DFT results

| formula | space group | system | method | remark | result |
|---|---|---|---|---|---|
| HfTiS2Se2 | P2/m | - | r2SCAN+D3(BJ) | doubtful: so small a gap may close between the k-points | computed band gap 0.1 eV |
| Au3Cu2BiIn2Sn | P3m1 | - | PBE+D3(BJ) | - | energy of formation 0.0 eV per atom |
| TiIrO4 | - | film with its surfaces parallel to the (100) planes, about 10 Å thick ({110} on the underlying tetragonal axes), with Se for the outermost O | vdW-DF-C09 | - | work function 5.9 eV |
| cubic Mg2Ge | - | (111) face, 11.0 Å film | PET-OMAD-S (machine-learned potential) | - | surface energy 0.6 J/m² |
| Mo2S3Se | Pm | 2D form, 2 layers | DFT (r2SCAN) | doubtful | ionization potential 5.1 eV |
| KBiHf2O6 | Amm2 | - | DFT (PBEsol) | - | volume 14 Å³ per atom |
| ScNbO4 | Pmn2_1 | (100) face, 5.1 Å film | DFT (PBEsol) | - | ionization potential 6.7 eV |
| GaAlNP | P3m1 | (11-20) face, 5.3 Å film | DFT (r2SCAN) | - | ionization potential 5.6 eV |